Simulation summary

DFT-HSE06 gives a (001)-oriented BiAlO3 surface [Pcca] (t_film = 4.9 Å) an electron affinity (EA) of 2.14 eV.
rVV10 predicts that a sheet of Bi2Sb4SeTe8 [Cm] (1 layer) (remark: doubtful) has an electron affinity (EA) of 4.56 eV.
DFT-PBEsol predicts that the (001) surface of Ba5P4 [Cmce] (4.2 Å film) has an electron affinity (EA) of 1.56 eV.
SCAN predicts that a 2D slab of Pt3S2Te2Se2 has an electron affinity (EA) of 4.34 eV.
DFT-HSE06 gives a (010) film of Ag2PdF4 (about 9 Å thick (on the ordered crystal's own axes)) an electron affinity (EA) of 4.05 eV.
DFT-HSE06 gives the (100) surface of ZnP2 [Pna21] (9.2 Å film) an electron affinity (EA) of 3.28 eV.
DFT-r2SCAN gives the (010) surface of TlF [Pmmn] (13.3 Å film) an electron affinity (EA) of 2.57 eV.
DFT-HSE06 predicts that the (100) surface of Ga3N2P [Imm2] (8.5 Å film) has an electron affinity (EA) of 3.58 eV.
DFT-PBEsol gives the (001) surface of RbTiSe2 [C2/c] (11.0 Å film) an electron affinity (EA) of 3.75 eV.
DFT-HSE06 gives the neutral point defect V_Hf in a sheet of HfZrS4 (24-atom simulation cell) an electron affinity (EA) of 4.93 eV.
DFT-PBEsol gives a (100)-oriented MgBiS2Br surface [C2/m] (t_film = 6.3 Å) an electron affinity (EA) of 4.00 eV.
HISS gives the (110) surface of Fr2RbLuF6 [Fm-3m] (6.8 Å film) an electron affinity (EA) of 1.33 eV.
MGGAC gives a (11-20)-oriented NaLi4NBr2 surface [R-3m] (t_film = 5.7 Å) an electron affinity (EA) of 1.11 eV.
DFT-HSE06 predicts that the (11-20) face of PbS (lead sulfide) [P63/mmc] (t_film = 8.1 Å) has an electron affinity (EA) of 3.30 eV. Experiment gives PbS (Fm-3m) an electron affinity of 4.6 eV (300 K).
DFT-r2SCAN predicts that a (110)-oriented Rb2Te5 surface [C2/m] (t_film = 20.2 Å) has an electron affinity (EA) of 2.84 eV.
DFT-HSE06 gives the (100) surface of ScAsS [P4/nmm] (10.9 Å film) an electron affinity (EA) of 4.24 eV.